{"formula": "silver at the Σ13 (31-40)[0001] symmetric tilt boundary of hexagonal close-packed Ru", "case": "one solute atom per 0.83 nm²", "xc": "RPBE", "remark": "the same calculation in r2SCAN missed its lab check", "E_seg at the most favorable segregation site, relative to a substitutional site in bulk Ru (negative if bound) [eV]": -1.17}
{"formula": "Cl at the Ru(0001)/N-terminated WC-type TaN(0001) coincidence interface", "case": "one solute atom per 1.01 nm², matched at 16:13 surface cells, rotated by 13.9°, TaN strained by 2.2% and 2.2%", "xc": "r2SCAN meta-GGA", "remark": "not checked against measurements; an idealized interface, with no sites tried inside the TaN", "E_seg at the most favorable segregation site, relative to a substitutional site in bulk Ru (negative if bound) [eV]": -2.30}